formula  symmetry  case  method  remark  result
WO3  Pm-3m  N substituting for O, 16.7% N  TPSS  -  net spin moment of the cell 1 μB; largest spin moment on one atom 0.603 μB
YScO3  P-1  neutral Y vacancy, 30-atom cell  DFT-r2SCAN  -  net spin moment of the cell 1 μB; largest spin moment on one atom 0.408 μB
Na₄HgP₂  R3̄m, #166  neutral P self-interstitial (Pᵢ), 28-atom cell  DFT (LDA)  -  net spin moment of the cell 1 μB; largest spin moment on one atom 0.396 μB
Mg₃AsSb  Pm, #6  Sn-for-As substitution (Sn_As), 1 in 6  DFT-HSE06  doubtful  net spin moment of the cell 0.992 μB
GeSiO₄  Cmmm, #65  neutral Ge vacancy (V_Ge), 24-atom cell  DFT-PBEsol  doubtful: the moment doesn't fit the electron count, so bands are partly filled on this k-mesh  net spin moment of the cell 3.372 μB; largest spin moment on one atom 0.620 μB
SiGe₇  Pmm2, #25  neutral Ge vacancy (V_Ge) (site 2 of 5), 32-atom cell  rSCAN  doubtful: the moment doesn't fit the electron count, so bands are partly filled on this k-mesh  net spin moment of the cell 0.667 μB; largest spin moment on one atom 0.055 μB
Al₃V₃N₈  P6̄, #174  C-for-N substitution (C_N) (next to 3 V), 12.5% C  DFT-r2SCAN  doubtful  net spin moment of the cell 0.111 μB; largest spin moment on one atom 0.282 μB
In3P2As  P3m1  neutral As vacancy, 24-atom cell  PBEsol+D3  doubtful: the moment doesn't fit the electron count, so bands are partly filled on this k-mesh  net spin moment of the cell 0.550 μB; largest spin moment on one atom 0.109 μB